DFT results

formula	symmetry	case	theory	calculated band gap [eV]
CoRh3Sb4S4	#146	with the lattice vectors of CoRh3As4S4	GW (G₀W₀@r2SCAN)	1.3
CrTe3Se8	#164	-	DFT-HSE06	0.0
Mg3Zn3Se5Te	#156	-	BLYP	0.9
K3AlF6	#87	-	r2SCAN0	10.0